DFT results

γ-InSe (R3m) (+4.5% shear strain between [1-100] and [0001]) was studied in HSE06+D3, where its wavenumber of the lowest-lying optical phonon at the Brillouin zone centre (negative if imaginary) equals 39.21 cm^-1.
Within LDA, InPdF3 (Pm-3m) is found to have a calculated band-gap energy of 0.00 eV.
Within HSE06, Cr2Ta2C3 (C2/m) (+3% equibiaxial strain in (010)) is found to have a N(E) within ~0.2 eV of EF of 0.276 states/eV per atom, a strain energy of 33.95 meV/atom and an avg. in-plane stress (+ = tension) of 16.11 GPa.
Within r2SCAN, Na2GeMoN4 (I-4) (+0.8% uniaxial strain along [001]) is found to have a lattice parameter a of 5.219 Å, a c lattice constant of 8.323 Å, a density of 3.964 g/cm^3, a mean NN distance of 2.000 Å, a shortest Ge nearest-neighbour distance of 1.844 Å and a maximum distance from Ge to its first-shell neighbors of 1.844 Å.
Ga2Al5P4Sb3 (R3m) (+4.5% equibiaxial strain in (11-20)) was studied in SevenNet-l3i5 (machine-learned potential), where its V/N equals 25.9 A^3/atom.
Ag2CaSiSSe3 (Cm) was studied in PET-OMat-S (machine-learned potential), where its V/N equals 26.1 A^3/atom.
Within r2SCAN, BaTiO3 (Amm2) (+0.75% shear deformation between [001] and [010]) is found to have a strain energy of 0.041 meV/atom and a shear stress of 0.132 GPa.
GaVO4 (P2/c) (cell parameters taken from GaTaO4) was studied in HSE06 (remark: without LO-TO splitting), where its highest Γ-point phonon frequency equals 798 cm^-1.
wurtzite BeO ([11-20] axis strained uniaxially by +2%) was studied in Tersoff (force field), where its strain energy equals 4.007 meV/atom and its uniaxial stress (tension positive) equals 8.666 GPa.
Fe3PtCo2 (Cmmm) was studied in PET-OMat-S (machine-learned potential), where its wavenumber of the lowest-lying optical phonon at the Brillouin zone centre (negative if imaginary) equals 121.6 cm^-1.
HfSnS2 (R-3m) was studied in r2SCAN, where its lattice parameter a equals 3.539 Å, its c lattice constant equals 26.31 Å, its density equals 6.305 g/cm^3 and its mean NN distance equals 2.624 Å.
Within PET-MAD-S 1.6 (machine-learned potential), YScInN3 (P3m1) (-0.75% biaxial strain in the (10-10) plane) is found to have a lattice thermal conductivity at 300 K, averaged over x, y and z of 9.999 W/m-K, a lattice contribution to the thermal conductivity normal to the c axis at 300 K of 10.62 W/m-K, a c-axis phonon thermal conductivity κph at T = 300 K of 8.751 W/m-K and a κl,avg (300 K, no isotope scattering) of 10.01 W/m-K.